Calculated properties

Within DFT (LDA), YGa3N4 [I-42m] is found to have a computed smallest direct gap of 2.196 eV.
TiIrPtAu [Pmmm] was studied in DFT-PBEsol (remark: without LO-TO splitting), where its highest Γ-point phonon frequency equals 207 cm-1.